Simulation summary

| compound | space group | method | cell volume per atom [A^3/atom] |
|---|---|---|---|
| SnGe2Sb | P2_1/m | r2SCAN+rVV10 | 27.9 |
| Th2CuIn | Fm-3m | r2SCAN | 26.3 |
| Nb2V5Cu3 | P3m1 | r2SCAN | 14.1 |
| La2AlSe5 | P1 | r2SCAN+rVV10 | 26.6 |